rev-vdW-DF2 run on (001)-oriented silicon (2×1 surface, bare apart from the active site), band of the antisymmetric Si-H stretch of SiH2 bonded to two Si (one mode per cell) at the reacting site before the step SiH2* → Si* + H2(g) (bridging the two atoms of one dimer (Si and Si)), supercell cross-section 2.4 nm² finished: mean length of the stretching bonds = 1.495 Å
r2SCAN+rVV10 run on polar orthorhombic (Pca21) ZrO2 with Y on 6.25% of the cation sites and Ta on 6.25% of the cation sites, stress-free, one quasi-random Zr28Y2Ta2O64 cell finished: mean static permittivity (at fixed strain) = 25.4, static permittivity along the long axis a (at fixed strain) = 21.7, static permittivity along b (at fixed strain) = 27.4, static permittivity along the polar axis c (at fixed strain) = 27.0
PBE0-D3(BJ)//ωB97X-D3(BJ) run on gas-phase reaction e + GaBr₂ → GaBr + Br⁺ + 2e (remark: not checked against measurements) finished: thermochemical threshold energy at 0 K = 13.41 eV
transition-state theory on ωB97M-V//r2SCAN+rVV10 run on methylated amorphous SiO2 (a model of SiOCH), with 2.8 Si-CH3 and 1.4 OH per nm², reaction O-H* + Si2Cl6 → O-Si(SiCl3)Cl2* + HCl, 1.45 nm² cell, gas at 10 Pa (remark: r2SCAN+rVV10 missed its lab check on sticking probabilities; one patch of a glass that a learned potential made; the slab may have a lower form) finished: log10 of the net rate per site in s⁻¹, ignoring competing reactions (150 °C) = -5.7, log10 of the net rate per site in s⁻¹, ignoring competing reactions (250 °C) = -5.0, log10 of the net rate per site in s⁻¹, ignoring competing reactions (350 °C) = -4.5, log10 of the net rate per site in s⁻¹, ignoring competing reactions (450 °C) = -4.1